First-principles data

We ran harmonic transition-state theory on rev-vdW-DF2 on the surface reaction BH3_ads → BH2_ads + H_ads on Rh(211) with 5.6 × 10¹⁴ cm⁻² of preadsorbed Cl (surface cell area 1.07 nm²) (remark: this method missed its lab check on clean surfaces' barriers; any barrier to entering the layer is left out) and found that its log10 of the reactive uptake coefficient at 300 °C, excluding site blocking by the layer is 0.0.

We ran ωB97M-V//r²SCAN+rVV10 on AlEt3 adsorbed on bare GaN(10-10) (coverage 1.01 per nm², reacted: split into AlC2H5 (on Ga and N) and 2 × C2H5 (on Ga), 2 Al-C bonds opened) (remark: not checked against measurements; counts from the monomer, though the vapour can be largely dimers; other products may be lower) and found that its reactive chemisorption energy, gas-phase reference (negative = exothermic) is -4.00 eV.

When an In atom (bonded to 6 O; 2.62 Å from the defect) at interstitial H (charge -1; as a hydroxyl; nearest metals Zn at 2.6 Å, In at 2.6 Å, Ga at 2.6 Å, Zn at 2.6 Å and Ga at 2.7 Å) in a-In–Ga–Zn–O with cation ratio In:Ga:Zn = 5:1:3 is calculated with LAK on r²SCAN geometries (remark: such values missed their lab check, which had only other elements; a learned potential made the glass; it may ionize in a larger cell; metals trap two of the electrons, and in HSE06 such forms are almost never as stable as charge +1; includes a lasting rearrangement of the glass), the ¹¹⁵In NMR quadrupolar coupling parameter C_Q is 159 MHz.

When chemical (antisite) disorder in tetragonal Al3Ti in #139 (D0₂₂, LRO parameter 0.89 (1 = perfect order, 0 = random), FM starting configuration, no lattice vibrations, orientation-averaged) is calculated with PBEsol + Kubo-Greenwood (remark: not checked against measurements; relaxed without spin), the residual resistivity ρ_↑ of the spin channel parallel to the initial magnetic moments is 210 uOhm cm and the spin-down residual resistivity (spin antiparallel to the initial moments) is 210 uOhm cm.

We ran RPBE on r²SCAN geometries on Be on Ni's site in amorphous Ni60Nb40 (mean over sites) (remark: not checked against measurements; a learned potential made the glass; only 2 sites gave a value; sites were chosen for an easy hop of the host's atom) and found that its migration barrier into a neighboring Ni vacancy is 0.14 eV.

When the reaction Pd* + 2 Cl* + CH3OH(g) → Pd vacancy + PdCl(OCH3)(g) + HCl(g) at a top Pd atom (originally bonded to 4 Cl) on α-PdCl2 (110) (1.55 nm² surface cell) is calculated with HSE06-D3(BJ)//r²SCAN+rVV10 (remark: r2SCAN+rVV10 missed its lab check on which materials etch), the overall ΔE per removed atom is 6.16 eV.

When P on Si's site next to a vacancy of Si in α-quartz SiO2 in P3221 (net spin 1 μB at charge 0 and 0 μB at charge -1, in a metastable form at charge 0) is calculated with r²SCAN (remark: one vibration describes it poorly; such values missed their lab check), the Huang-Rhys parameter for charge state 0, from the relaxed geometry of charge state -1 is 37, the ħω_eff, charge state q = 0, along the 0/-1 configuration coordinate is 21 meV, the Huang-Rhys parameter for charge state -1, from the relaxed geometry of charge state 0 is 44, the ħω_eff, charge state q = -1, along the 0/-1 configuration coordinate is 36 meV and the PL FWHM (0 K, electron capture, initial charge 0) is 0.53 eV.

We ran PBEsol on HSE06 geometries on a zirconium-for-gallium substitution adjacent to a lithium-for-gallium substitution in beta-Ga2O3 in #12 (charge +1, spin 1, on the Ga site with 4 O at a mean 1.84 Å and the Ga site with 6 O at a mean 2.00 Å, about C1 symmetry, nucleus: Ga with 4 O at 1.81 to 1.89 Å, 3.54 Å from the atom with the most spin) and found that its ∫(ρ↑ − ρ↓) dV over the atom's Voronoi cell is -0.004 electrons.